Compound  Case  Theory  Remark  Result
amorphous gallium-zinc oxide (5:1 Ga:Zn)  Zn atom (bonded to 4 O; 3.47 Å from the defect) at interstitial H (charge -1; as a hydroxyl; nearest metals Ga at 2.4 Å, Ga at 2.4 Å, Zn at 2.9 Å, Ga at 2.9 Å and Ga at 3.3 Å)  LAK on r²SCAN geometries  such values missed their lab check; a learned potential made the glass; metals trap two of the electrons, and in HSE06 such forms are almost never as stable as charge +1  ⁶⁷Zn NMR quadrupolar coupling parameter C_Q 23.5 MHz
amorphous indium gallium zinc oxide with an atomic ratio of In:Ga:Zn = 1:1:2  Zn atom (bonded to 4 O; 3.05 Å from the defect) at interstitial H (charge +1; as a hydroxyl; nearest metals Zn at 2.2 Å, Zn at 2.5 Å, Zn at 2.5 Å, In at 2.7 Å and Zn at 3.1 Å)  r2SCAN  such values missed their lab check; a learned potential made the glass; the sign means little, as η is near 1  ⁶⁷Zn NMR quadrupolar coupling parameter C_Q 15.3 MHz; EFG tensor asymmetry 0.96